- water attack on cluster-modeled AlN (Al(OH)₂(H₂O)-NHAl(OH)₂(H₂O)) with Al-N bond rupture in aqueous solution, +3 explicit H2O, pure H2O, hydrolysis: B3LYP-D4/C-PCM (remark: this method missed its lab check; the metal has fewer neighbors than in many solids, so may react far more easily than its film; the metal may hold too few waters; ωB97M-V's barriers on metals are below measured ones; forms with a further bridge, which can be much lower, were left out) free-energy increase ΔG at 25 °C between the two states identified by ωB97M-V as setting the barrier 50.8 kJ mol⁻¹
- Si dangling bond with one Ge, one O and one Si neighbour near the interface of HfO₂/SiO₂ on (001)-oriented Si₀.₅Ge₀.₅ strained to Si, 0.7 Å into the Si0.5Ge0.5 from interface 1, the upper (001) face of Si0.5Ge0.5 against SiO2, total charge 0, reaction: Si• + HCl → Si-Cl + H: r2SCAN (remark: one path at one site in one model; the released atom ends up bonded, not free; not checked against measurements) initial-state energy relative to the isolated neutral dangling bond and gas-phase HCl 0.58 eV
- a-HfO₂/a-SiO₂ stack, interstitial O (charge -2; 1.4 Å into the amorphous SiO2 from the interface; nearest its centre are O at 0.0 Å, Si at 1.6 Å and Hf at 2.0 Å) in a stack: PBEsol on HSE06 geometries (remark: atoms' shifts narrowly missed their lab check; one small model of the interface; includes a wider rearrangement of the stack; a lower structure may be missing) change in initial-state Si 2p binding energy caused by the defect at one atom 1.6 Å from its centre -0.52 eV, change in initial-state Hf 4f binding energy caused by the defect at one atom 2.0 Å from its centre -0.61 eV, defect-induced initial-state O 1s binding-energy shift for one atom 2.6 Å from the defect center (lower-valued of 2 site types at that distance) -0.57 eV, defect-induced O 1s XPS binding energy shift in the initial-state approximation for the one atom of the higher-valued of 2 types located 2.6 Å from the center of the defect -0.51 eV, change in initial-state O 1s binding energy caused by the defect at one atom 2.7 Å from its centre -0.04 eV, change in initial-state O 1s binding energy caused by the defect at one atom 2.8 Å from its centre -0.87 eV
- complex between the products Si(NH₂)₄ and HF of the gas-phase SiF(NH₂)₃ + NH₃ protolysis, in the singlet electronic state: PW6B95-D3(BJ)//ωB97X-D3(BJ) (remark: not checked against measurements) ΔH(298 K) relative to separated reactants 47.3 kJ mol⁻¹
- Ga₂O₃ with an amorphous structure, O atom (bonded to 2 Ga; 3.96 Å from the defect) at interstitial H (charge +1; as a hydroxyl; nearest metals Ga at 2.5 Å, Ga at 2.5 Å, Ga at 2.8 Å, Ga at 2.9 Å and Ga at 3.2 Å): LAK on r2SCAN geometries (remark: such values missed their lab check; a learned potential made the glass; includes a lasting rearrangement of the glass; the sign means little, as η is near 1) ¹⁷O quadrupolar coupling constant C_Q -5.09 MHz
- amorphous phase of In-Ga-Zn-O with 3:2:1 cation stoichiometry, Ga atom (bonded to 4 O at 1.85 to 1.90 Å), non-defective cell, melt-quench realization 3: LAK on r2SCAN geometries (remark: such values missed their lab check; a learned potential made the glass) ⁷¹Ga quadrupole coupling C_Q (eQV_zz/h) 10.6 MHz
- adsorbed RhF₆ on Rh(111) with preadsorbed Si at 9.9 atoms/nm², surface cell area 1.01 nm²: r2SCAN+rVV10//rev-vdW-DF2 (remark: the same calculation in rev-vdW-DF2 missed its lab check on clean surfaces; an adsorbed state may be short-lived; it may split as it lands; the energy of spin polarization is rev-vdW-DF2's; the slab's lower magnetic state isn't used) E_ads − E_ads(clean surface), positive if weaker -3.69 eV
- isolated Ir adatom at the B-type step (triangular microfacet) on Mg(0001): r2SCAN+rVV10 (remark: this method missed its lab check on barriers; the adatom is metastable, as it's lower once it enters or rearranges the surface; it may sink or react before it hops) upper-terrace surface diffusion activation energy, hop mechanism 0.178 eV, step-edge diffusion barrier (hopping along the step's foot) 0.269 eV
- (101) surface of α-cristobalite SiO₂ with 4.9 Q³ silanols/nm², band of the Hf-C stretch of CH3 bonded to Hf (mixed with the Hf-O stretch of O bonded to C and Hf; one mode per cell) at the reacting site after the step O-H* + Hf(MeCp)2Me(OMe) → O-Hf(MeCp)Me(OMe)* + MeCpH, cell area 1.6 nm²: PBEsol (remark: not checked against measurements; the product may have lower forms; rough, from few k-points) integrated IR absorption intensity per cell, summed over both in-plane polarisations 55 km/mol
- bare rutile GeO2(110), etch step Cl2(g) → Cl (on 1 Ge) + Cl (on 1 O) (Cl2 breaking its Cl-Cl bond), 1.07 nm² cell: transition-state theory on HSE06-D3(BJ)//r2SCAN+rVV10 (remark: not checked against measurements; sensitive to the slab's thickness) log10(r/s⁻¹) for barrier crossing per vacant site from the gas at 1 Torr and 25 °C -7.9, log10(r/s⁻¹) for barrier crossing per vacant site from the gas at 1 Torr and 250 °C -3.9, log10(r/s⁻¹) for barrier crossing per vacant site from the gas at 1 Torr and 600 °C -1.6, decadic logarithm of the barrier-crossing rate constant in s⁻¹ from the adsorbed state at 25 °C -6.0, decadic logarithm of the barrier-crossing rate constant in s⁻¹ from the adsorbed state at 250 °C 1.5, decadic logarithm of the barrier-crossing rate constant in s⁻¹ from the adsorbed state at 600 °C 5.5
- N_Si–H near the SiO₂-on-Si(001) interface, model 3, 3.9 Å deep in Si, measured from interface 1: r2SCAN (remark: one site in one model; shallow levels aren't counted) defect charge stable across the Si bandgap 0.00 e
- wurtzite GaN (P63mc), Cd on Ga's site next to a vacancy of Ga, net spin 0 μB at charge 0 and 1 μB at charge -1, in a metastable form at charge -1: r2SCAN + one-dimensional multiphonon theory with HSE06 coupling (remark: the same atoms are lower as another defect; a lower electronic state was found; depends on where the coupling is taken; such values missed their lab check badly, and real capture can be far faster) σn (direct multiphonon, 300 K, q = 0) 5e-16 cm²
- h-BN (P6₃/mmc, hexagonal), magnesium-silicon pair (Mg(B)–Si(B)), at the measured lattice, charge +1, spin 1/2, about C1 symmetry, nucleus: N with 3 B at 1.43 to 1.45 Å, 2.39 Å from the atom with the most spin: r2SCAN on HSE06 geometries (remark: in a test radical the isotropic part was over 25% off the all-electron value) a_iso(¹⁴N) 9.41 MHz, nitrogen-14 anisotropic hyperfine parameter (A∥ − a)/2 2.88 MHz
- sellaite (MgF₂), substitutional manganese on the magnesium site, dopant-favourable growth limit, (Δμ_Mn, Δμ_Mg) = (0, -2.68) eV with respect to the elements: r2SCAN with HSE06 band edges (remark: an unsure finite-size correction; not checked against measurements) defect formation energy at the valence band maximum (q = +2) -5.23 eV
- Ni(tmeda)Cl2 adsorbed on Al/Ni-terminated NiAl(110) precovered with 5.5 C2H5 per nm², 1.64 nm² cell, tmeda: tetramethylethylenediamine: rev-vdW-DF2 (remark: the layer has a lower arrangement that the search missed; the search may have missed a lower arrangement of the layer) adsorbate net charge from Bader charge analysis -0.46 e, work function change upon adsorption, ΔΦ -1.25 eV, highest unscaled harmonic adsorbate frequency ω_max 3072 cm-1
- Ru (Fm3̄m, cubic), uniaxial tension along [111] superimposed on a constant hydrostatic pressure of 8 GPa, other stress components relaxed, stress and strain relative to the hydrostatic state: r2SCAN (remark: past the first instability in r2SCAN) length of the most stretched Ru–Ru bond at 5% tensile strain 2.738 Å, length of the most stretched Ru–Ru bond at 7.5% tensile strain 2.780 Å, length of the most stretched Ru–Ru bond at 10% tensile strain 2.823 Å, length of the most stretched Ru–Ru bond at 12.5% tensile strain 2.867 Å, length of the most stretched Ru–Ru bond at 15% tensile strain 2.911 Å, length of the most stretched Ru–Ru bond at 17.5% tensile strain 2.955 Å
- Ir_2 on hydroxylated α-Al₂O₃(0001) (15.3 bridging OH nm⁻²), most stable cluster geometry obtained, surface reaction not included: rev-vdW-DF2 (remark: the same calculation in r2SCAN+rVV10 missed its lab check; the intact adatom is only metastable) energy per atom to break the cluster up completely into isolated adatoms on the surface 1.71 eV, dissociation energy for loss of one atom as an isolated adatom 3.42 eV
- Au (Fm-3m), Cr migration by the vacancy mechanism, on Au's site, paired with a vacancy of Au: optB86b-vdW on r2SCAN geometries (remark: not checked against measurements) barrier to long-range 3D migration 0.92 eV, energy of the highest solute–vacancy exchange transition state above the lowest-energy solute–vacancy pair 0.92 eV, solute–vacancy binding energy (positive = attractive) 0.02 eV
- amorphous-phase GeSe₂, reaction Se-Se + HBr → Se-Br + H-Se of one molecule with one Se-Se bond, mean from a sample of 3 typical bonds: r2SCAN+rVV10 (remark: this method missed its lab check on reaction energies; a learned potential made the glass; many such bonds gave no path; at some sites the attacked bond doesn't fully break; at some sites it includes a lasting rearrangement of the glass) energy of the product minus that of the free molecule plus the empty glass 0.28 eV
- H-covered Ge(100)-(2×1) at 1 ML (one H per dimer atom), reaction Ge-H* + ZrCl4 → Ge-ZrCl3* + HCl (ligand exchange on a hydrogen-ended surface), 1.28 nm² surface cell: RPBE//r2SCAN+rVV10 (remark: not checked against measurements) activation barrier relative to the adsorbed state 1.35 eV, ΔE‡ measured from the infinitely separated reactants 1.86 eV, reverse reaction barrier relative to the adsorbed product state 0.23 eV, max(Ej − Ei) over all states i and later states j of the reaction path, including the desorbed state 1.86 eV
- amorphous In-Ga-Zn oxide (In:Ga:Zn = 2:3:1), O atom (neighbours In at 2.06 Å (which has 4 O), In at 2.18 Å (5 O), In at 2.20 Å (6 O); 3.26 Å from the defect) at an O vacancy holding one H (charge 0; as H on metal; the missing O was bonded to 2 In and 2 Ga; nearest metals Ga at 2.0 Å, Ga at 2.0 Å, In at 2.5 Å, In at 2.5 Å and In at 3.5 Å): LAK on r2SCAN geometries (remark: not checked against measurements; a learned potential made the glass; this form is never the stable one in HSE06) ¹⁷O isotropic hyperfine coupling constant -45.8 MHz, ¹⁷O hyperfine tensor eigenvalue closest to zero -36.5 MHz, ¹⁷O hyperfine principal value (intermediate in magnitude) -37.1 MHz, ¹⁷O hyperfine tensor eigenvalue of greatest magnitude -63.8 MHz
- MoSi2 (I4/mmm), cleavage through a sheet of Ni on Mo sites in the (001) plane, C11b structure, 2.44 Ni per nm² or 1 per 4 primitive cells of the plane, neutral cell, cut between atomic planes 1.33 Å apart, with Si outermost on both sides: r2SCAN normal traction Tn at rigid opening δ = 2.2 Å 4.62 GPa
- free-standing (110)-cut membrane of rutile-structured SnO₂ (P42/mnm) comprising 6 cationic layers, 2x1 cell, bare film, Al-doped at 2 Sn sites with 1 O vacancy, cell area 43 Å², dopants in the 2nd cation layer: one-shot HSE06 on r2SCAN+rVV10 orbitals and geometries (remark: not checked against measurements; the k-mesh can miss a band edge) depth of the valence band maximum below the vacuum level of the face near the dopants 8.62 eV, far-side ionization potential (IP) 8.57 eV, χ (dopant-side surface) 6.27 eV, surface electron affinity on the side of the slab furthest from the dopant atoms 6.22 eV, calculated band-gap energy (counting any surface states) 2.35 eV
- gaseous Mo(CH3)Cp(CO)3: ωB97X-D3(BJ) permanent dipole moment 3.49 D
- monoclinic HfO₂ (P2₁/c, monoclinic), indium-titanium pair (In(Hf)–Ti(Hf)), lowest-energy configuration for each charge state: r2SCAN (remark: not checked against measurements) lowest principal value of the elastic dipole tensor for q = -1, EF = E_VBM (positive = expansive) -5.7 eV, second-largest principal value of the elastic dipole tensor Pij at q = -1 with the Fermi level at the valence band edge (positive sign for expansion) -0.7 eV, largest principal value of the elastic dipole tensor in charge state -1 with the Fermi level at the VBM (positive for lattice expansion) 1.6 eV
- amorphous gallium zinc oxide with an atomic Ga:Zn ratio of 2:1, O atom (neighbours Ga at 1.81 Å (which has 4 O), Ga at 1.90 Å (3 O), Zn at 1.90 Å (4 O); 2.82 Å from the defect) at an O vacancy holding one H (charge -1; as H on metal; the missing O was bonded to 2 Ga and 1 Zn; nearest metals Ga at 1.6 Å, Zn at 1.8 Å, Ga at 3.1 Å, Zn at 3.4 Å and Ga at 3.5 Å): HSE06 ΔSCF on r2SCAN geometries (remark: not checked against measurements; a learned potential made the glass; metals trap two of the electrons; without the cell's charged background, about 0.2 eV higher per unit of positive charge) O 1s core-level binding energy shift relative to the O average in the defect-free film -0.68 eV
- amorphous In-Zn oxide (In:Zn = 5:1), In atom (neighbours O at 2.16, 2.17, 2.18, 2.19, 2.24 and 2.27 Å; nearest metal In at 3.01 Å), defect-free, quenched sample 3: HSE06 ΔSCF on r2SCAN geometries (remark: not checked against measurements; a learned potential made the glass) In 3d core-level binding energy shift relative to the In average in the defect-free film -0.14 eV
- near-interface oxygen vacancy in a-La₂O₃/a-HfO₂, distance to interface 1 = 1.3 Å, in a-HfO₂, nearest neighbors 3 × Hf, 1 × La: HSE06 (remark: one site in one model; a metastable level; the glass itself may hold the carrier; this method missed its lab check) vertical charge transition level above the VBM of amorphous La₂O₃ (charge 0 → -1) 4.95 eV, reorganisation energy released in charge state -1 after vertical charge transition from 0 0.75 eV, vertical charge transition level above the VBM of amorphous La₂O₃ (charge -1 → 0) 3.36 eV, reorganisation energy released in charge state 0 after vertical charge transition from -1 0.84 eV, configuration coordinate displacement ΔQ for the 0/-1 transition 3.7 amu^½ Å
- gas-phase ion-pair formation e⁻ + Ni(CO)2(NCMe) → Ni(CO)2⁻ + MeCN⁺ + e⁻, NCMe: acetonitrile: B2GP-PLYP-D3(BJ)//ωB97X-D3(BJ) (remark: not checked against measurements; the double hybrid and the other functionals disagree; spin-contaminated) thermochemical threshold at 0 K 14.50 eV
- β-Si₃N₄, carbon-carbon pair (C(Si)–C(Si)), total spin moment of 0 μB in the 0 charge state and 1 μB in the -1 charge state, with a metastable structure in the 0 charge state: HISS + one-dimensional multiphonon theory with HSE06 coupling (remark: one charge is never the lowest (negative U); the pair isn't bound at some charges; other routes probably dominate; such values missed their lab check badly, and real capture can be far faster) σn (direct multiphonon, 300 K, q = 0) 2.3e-23 cm², σp(T = 300 K) for direct multiphonon capture of a hole at a defect of charge -1 5.3e-21 cm²
- NbAs (I41md), free-standing 0.68 nm thick (112) film, 6 atomic layers, unlike faces with the top one Nb-terminated, with 3.2 F atoms/nm² adsorbed in an ordered layer on the top face: PBEsol on rescaled r2SCAN geometries (remark: not checked against measurements) surface binding energy per adsorbed F atom with respect to ½ F₂ (negative if favourable, not ZPE-corrected) -4.76 eV
- SiO2 on the polar faces of 4H-SiC, C atom (bonded to 4 Si at 1.83 to 2.18 Å; 3.1 Å from the defect's centre; 1.3 Å into the 4H-SiC from the interface at the Si face (0001) of 4H-SiC) at a C vacancy (charge -2; 3.8 Å into the 4H-SiC from the interface at the Si face (0001) of 4H-SiC) in a stack: HSE06 (remark: one small model of the interface) ground-state intrinsic atomic orbital charge q_IAO of C -1.07 e